Simulation summary

r2SCAN gives a Ga atom (bonded to 5 O; 3.26 Å from the defect) at an O vacancy (charge +2; the missing O was bonded to 3 In and 1 Ga; nearest metals Ga at 2.1 Å, In at 2.3 Å, In at 2.6 Å, In at 2.6 Å and Ga at 3.3 Å) in reduced-density amorphous InGaZnO4 (ρ = 5.53 g cm⁻³) (remark: such values missed their lab check; a learned potential made the glass; includes a lasting rearrangement of the glass; the sign means little, as η is near 1) a quadrupole interaction constant C_Q of the ⁷¹Ga nucleus of 11.0 MHz and a ηQ of 0.91.